Task: estimate the PBEsol, with the gap widened to HSE06's result for VBO4 [I-4] (carriers: holes).
Answer: electronic permittivity with the gap widened to HSE06's 3.2 and static permittivity with the gap widened to HSE06's 6.9

Q: What does PBEsol, with the gap widened to HSE06's give for HfI2 [P63/mmc] (carriers: holes)?
A: The electronic permittivity with the gap widened to HSE06's is 11.2 and the static permittivity with the gap widened to HSE06's is 11.2.

Task: estimate the PBEsol, with the gap widened to HSE06's result for RbAu (rubidium auride) [Fm-3m] (carriers: holes).
Answer: electronic permittivity with the gap widened to HSE06's 3.9 and static permittivity with the gap widened to HSE06's 6.4

Q: What does PBEsol, with the gap widened to HSE06's give for WMoSe3S [P3m1] (carriers: holes)?
A: The electronic permittivity with the gap widened to HSE06's is 11.8 and the static permittivity with the gap widened to HSE06's is 12.1.